DFT results

Calculations on the reaction InCl3(g) → InCl2* + Cl* (dissociative adsorption; the two halves go to neighbouring atoms of two dimers in one row) at whichever two nearby dimer atoms give the lowest path (bare Ge and bare Ge) on clean Ge(001)-(2×1) surface (surface cell area 2.56 nm²) with r2SCAN+rVV10 (remark: this method missed its lab check on barriers; a lower path may exist; a state with two lone dangling bonds may have a lower, spin-polarized form; other bonds change too; the saddle may be that of another motion) yield a backward reaction barrier of 0.46 eV.
Calculations on Cd on Hf's site in HfZrO4 (space group P21) (an ordered alloy) with DFT-r2SCAN yield a Q_Bader(Cd), q = 0 of 1.35 e, a Q_Bader(Cd), q = -1 of 1.42 e and a Q_Bader(Cd), q = -2 of 1.37 e.
Calculations on a substitutional W impurity at the Zn site (W(Zn)) in rhombohedral indium gallium zinc oxide (ZnInGaO4) (space group R3m) (ordered host, 1×10²⁰ defects per cm³ in charge state +4, at 300 K, within the RTA, excluding free-carrier scattering) with r2SCAN + T-matrix and Boltzmann transport (remark: this method missed its lab check on dopants that give free carriers; the defect's scattering is probably a little low; the real, disordered material conducts heat much less well) yield a phonon mean-free-path threshold below which 50% of heat conduction occurs of 350 nm.
With RPBE + harmonic transition-state theory on rescaled r2SCAN geometries and vibrations, we obtain for F hopping between interstitial positions in hexagonal hafnium (Hf) (space group P63/mmc) (direction of slowest transport, nearly the same in all directions) (remark: not checked against measurements) a base-10 logarithm of the diffusivity D (m²/s) at 100 °C of -22.9, a base-10 logarithm of the diffusivity D (m²/s) at 400 °C of -15.6, a base-10 logarithm of the diffusivity D (m²/s) at 800 °C of -12.2, an Arrhenius activation energy Ea of diffusion at 400 °C of 1.21 eV and a common logarithm of the diffusion frequency factor D₀ in m²/s at 400 °C of -6.5.
Calculations on a C atom (in C2H6N; bonded to 3 H and N; one of 2 alike) of reacted Ta(NMe2)5 (split into C8H24N4Ta (on W) and C2H6N (on W)) on bare (110)-oriented tungsten surface (adsorption density 0.88 nm⁻²) with r2SCAN ΔSCF on r2SCAN+rVV10 geometries (remark: not checked against measurements; other products may be lower) yield a C 1s XPS chemical shift vs. C bonded to 3 H and N in gas-phase Ta[N(CH3)2]5 (adsorbate-free surface work function added) of -0.11 eV and an initial-state part of the C 1s shift (relative to C bonded to 3 H and N in gaseous Ta(NMe2)5, after adding the adsorbate-free surface's work function) of 2.34 eV.
Calculations on the reaction Mo(C6H6)2(g) + 8 O3(g) → Mo(s) + 12 CO2(g) + 6 H2(g) with ωB97M(2) with measured sublimation enthalpies (remark: the same calculation in ωB97M-V missed its lab check) yield a ΔrH(298 K) of -65.91 eV.
With DFT-r2SCAN, we obtain for Rh diffusion via vacancies in orthorhombic titanium disilicide (TiSi2) (space group Cmcm) (substituting for Si, with an Si vacancy partner, cell setting a < c < b) a Bader atomic charge of rhodium in the transition-state configuration of -0.75 e, a magnetic moment of Rh at the transition state of 0 Bohr magnetons, a defect relaxation volume in the saddle-point configuration of -4.4 Å3, a minimum Rh-Si distance at the transition state of 2.58 Å and a minimum Rh-Ti distance at the transition state of 2.59 Å.
With r2SCAN + harmonic transition-state theory, we obtain for He hopping between interstitial positions in hexagonal tungsten carbide (WC) (space group P-6m2) (along the fastest direction [001], He pressure of 1 bar, assuming a dilute solution and no compound formation) (remark: not checked against measurements) a log₁₀[Φ/(atoms m⁻¹ s⁻¹)] at 100 °C of -73.6, a log₁₀[Φ/(atoms m⁻¹ s⁻¹)] at 400 °C of -33.6 and a log₁₀[Φ/(atoms m⁻¹ s⁻¹)] at 800 °C of -15.1.
With PBEsol on HSE06 geometries, we obtain for a substitutional S impurity at the N site (S(N)) in w-aluminum nitride (charge 0, spin 1/2, about Cs symmetry, nucleus: Al with 3 N at 1.88 to 1.89 Å and 1 S at 2.31 Å, with the most spin) a ²⁷Al CQ of 7.14 MHz and a spin density integrated over the atom's Voronoi cell of 0.223 electrons.
With r2SCAN on r2SCAN+rVV10 geometries, we obtain for an N atom (bonded to 2 C and Si, and to Hf of the surface) of intact adsorbed SiH2(NMe2)2 on hydroxylated (-111) surface of monoclinic HfO2 with 2.3 terminal and 2.3 bridging OH groups per nm² (adsorption density 0.76 nm⁻²) (remark: a bond of the surface opens) an atoms-in-molecules (AIM) charge on N in the ground state of -1.51 e, a Q_Bader of N (final state, incl. core-hole charge) of -1.32 e and an increase in the adsorbate's Bader electron population with the core hole (an overestimate of the charge transfer) of 0.22.
Calculations on the band of the symmetric C-H stretch of CH3 bonded to Si (3 modes per cell) at the reacting site before the step Cl* + SiMe3* → SiMe3Cl (earlier: SiMe3Cl dissociates at its bond to Cl) on Ir(111) with no preadsorbed species (1.0 nm² supercell) with rev-vdW-DF2 (remark: not checked against measurements) yield an IR intensity per cell from the dynamic dipole normal to the surface of 0.8 km/mol.
Calculations on a Zn atom (bonded to 4 O; 3.70 Å from the defect) at an O vacancy (charge 0; the missing O was bonded to 1 Ga and 2 Zn; nearest metals Ga at 1.5 Å, Zn at 1.5 Å, Zn at 1.8 Å, Ga at 3.1 Å and Zn at 3.2 Å) in amorphous Ga-Zn oxide (Ga:Zn = 1:5) with LAK on r2SCAN geometries (remark: such values missed their lab check; a learned potential made the glass) yield a ⁶⁷Zn C_Q of 32.0 MHz.